DFT results

| crystal | method | remark | harmonic heat capacity (100 K) [J/(g K)] | harmonic heat capacity (150 K) [J/(g K)] | harmonic heat capacity (200 K) [J/(g K)] | harmonic heat capacity (250 K) [J/(g K)] | harmonic heat capacity (300 K) [J/(g K)] | harmonic heat capacity (400 K) [J/(g K)] |
|---|---|---|---|---|---|---|---|---|
| amorphous (Ta2O5)0.442(HfO2)0.45(Al2O3)0.109 | r2SCAN+rVV10 | a learned potential made the glass | 0.127 | 0.188 | 0.236 | 0.274 | 0.302 | 0.339 |
| amorphous (Al2O3)0.701(La2O3)0.168(HfO2)0.131 | r2SCAN+rVV10 | a learned potential made the glass | 0.182 | 0.294 | 0.390 | 0.468 | 0.527 | 0.608 |